Within r2SCAN+rVV10, monoclinic AgN2O6 (P2_1/c) is found to have a hole effective mass at 3° from the c axis of 2.0 m0, a hole effective mass along [010] of 2.8 m0 and an effective hole mass along a direction tilted 3° from the normal to the b–c plane of 15 m0.
Within r²SCAN, Ba2CaMg3 (P4/mmm) is found to have a width of the energy range where the principal components of Re ε differ in sign of 0.00 eV and an interband ε_2 averaged over 800–2500 nm of 24.
rhombohedral Ce3LaRb4S8 (R-3m) was studied in r2SCAN+rVV10, where its magnetisation μ_0M equals 0.073 T.
Ti3WIr2 (P4/mmm) was studied in r²SCAN, where its bare intraband plasma frequency ħω_p equals 3.85 eV, its minimum principal-axis bare plasma energy ħω_p,min equals 2.80 eV, its energy of the lowest-lying plasmon equals 13.52 eV, its −ε′/ε″ (633 nm) equals 0.12, its solar energy absorption of an opaque layer equals 39 % and its luminous transmittance of a 10 nm thick film equals 18 %.
Within r2SCAN+rVV10, triclinic C10H10N2NaO4ReS2 (P-1) is found to have a m_h at 13° to the (001) plane normal of 6.0 m0 and a hole effective mass m_h* at 13° to the [110] axis of 19 m0.
Ti4Co5Ga (P4/mmm) was studied in r²SCAN, where its Ti 3d partial density of states at the Fermi level per eV per Ti atom equals 0.66, its Co 3d partial density of states at the Fermi level per eV per Co atom equals 0.23, its Ga 4s partial density of states at the Fermi level per eV per Ga atom equals 0.029 and its Ga 4p partial density of states at the Fermi level per eV per Ga atom equals 0.21.
Within r2SCAN+rVV10, C9H8OS (P212121) is found to have a main component V_zz of the EFG tensor at O of 16.4 ×10²¹ V/m², a quadrupole asymmetry parameter for oxygen of 0.25, an O quadrupolar coupling constant C_Q (absolute value) of 10.1 MHz, a highest zero-field quadrupole resonance frequency of the O nuclei of 3.00 MHz, a main component V_zz of the EFG tensor at S of -18.9 ×10²¹ V/m² and a quadrupole asymmetry parameter for sulfur of 0.27.
Nb2CoNi3 (P63/mmc) was studied in r²SCAN, where its real part of the dielectric function at 633 nm equals -10 and its optical dielectric constant (imaginary part, 633 nm) equals 30.
Within r²SCAN, PtAuZn2 (Pmm2) is found to have a bare intraband plasma frequency ħω_p of 7.90 eV, a minimum principal-axis bare plasma energy ħω_p,min of 5.89 eV, a −ε′/ε″ (633 nm) of 1.1, a solar energy absorption of an opaque layer of 26 %, a luminous transmittance of a 10 nm thick film of 36 % and a width of the energy range where the principal components of Re ε differ in sign of 0.00 eV.
monoclinic Br6MgZn2 (C2/c) was studied in r2SCAN + spin-orbit coupling, where its hole-band spin splitting equals 0.00 meV, its valence-band linear Rashba/Dresselhaus spin-splitting coefficient equals 0.00 eV Å, its spin splitting Δ_CB equals 0.00 meV and its k-linear conduction-band spin-splitting coefficient equals 0.00 eV Å.
Ta2NbIn (P4/mmm) was studied in r²SCAN, where its In 5p orbital occupancy per atom equals 2.5 and its centroid of the occupied In 5p PDOS (E_F = 0) equals -3.04 eV.
Within r2SCAN+rVV10, triclinic C14H13N5OZn (P-1) is found to have an energy separation ΔE to the next valence band of 0.04 eV.